Computed values

Ta₃GaN (Pm3̄m)
functional: DFT (r2SCAN)
theoretical density: 13.89 g/cm3
cohesion energy: 6.62 eV per atom
D(E_F): 1.032 per eV per atom

PbAl2O4 (Ama2)
functional: DFT (r2SCAN)
theoretical density: 5.42 g/cm3
E_compound − E_competing phases: 5 meV/atom
cohesion energy: 5.76 eV per atom
lab value: PbAl2O4 (P21): density 5640 kg/m³

AgCrO₄ (P1̄)
functional: r2SCAN+U
theoretical density: 4.39 g/cm3
E_compound − E_competing phases: 41 meV/atom

Cu₂SeBr (I4̄2d)
functional: hybrid DFT (HSE06)
theoretical density: 5.29 g/cm3
E_compound − E_competing phases: 88 meV/atom

Sc₆CoTe₂ (P6̄2m)
functional: DFT (r2SCAN)
theoretical density: 4.96 g/cm3
E_compound − E_competing phases: -8 meV/atom
cohesion energy: 4.41 eV per atom
D(E_F): 0.68 per eV per atom

Ba₂PtGe₃ (Fmmm)
functional: DFT (r2SCAN)
theoretical density: 7.00 g/cm3
E_compound − E_competing phases: 21 meV/atom
cohesion energy: 4.37 eV per atom
D(E_F): 0.49 per eV per atom

indium phosphide (InP)
functional: r2SCAN+rVV10
theoretical density: 4.75 g/cm3
E_compound − E_competing phases: -251 meV/atom
cohesion energy: 3.45 eV per atom
lab value: density 4.8 g/cm³ (given as specific gravity), cohesive energy 3.48 eV per atom

Ba₂GeTe₂Se₂ (P2₁/m)
functional: r2SCAN+rVV10
theoretical density: 5.32 g/cm3
E_compound − E_competing phases: -10 meV/atom
cohesion energy: 4.14 eV per atom

Sc₂MgIr₃ (Cmmm)
functional: DFT (r2SCAN)
theoretical density: 12.01 g/cm3
E_compound − E_competing phases: 0 meV/atom
cohesion energy: 6.08 eV per atom
D(E_F): 0.31 per eV per atom

Sr₂DyMoO₆ (P2₁/c)
functional: hybrid DFT (HSE06)
theoretical density: 6.36 g/cm3
E_compound − E_competing phases: 4 meV/atom

Ti4NbIn3 (P4/mmm)
functional: r2SCAN+rVV10
theoretical density: 7.13 g/cm3
E_compound − E_competing phases: -13 meV/atom
cohesion energy: 4.56 eV per atom
D(E_F): 0.41 per eV per atom

Si-wadeite (potassium tetrasilicate)
functional: DFT (r2SCAN)
theoretical density: 3.08 g/cm3
E_compound − E_competing phases: -6 meV/atom
cohesion energy: 5.90 eV per atom
lab value: K2Si4O9 (phase not stated): density 2.335 g/cm³